DFT results

Formula & Case & Functional & Remark & Kinetic energy of the scattered Ne [eV] & Reflected Ne energy as a percentage of its incident energy [%] \\
\hline
SiO$_2$ (amorphous, 1.4 free OH/nm²) & one impact of a neutral 25 eV Ne atom, normal incidence, impact line 0.34 Å from an O atom 0.6 Å below the top and 1.46 Å from a Si atom 1.2 Å below the top, slab at 0 K & r2SCAN molecular dynamics & not checked against measurements; the total energy wasn't well conserved; one trajectory, not a mean; a learned potential made the glass & 1.03 & 4.1 \\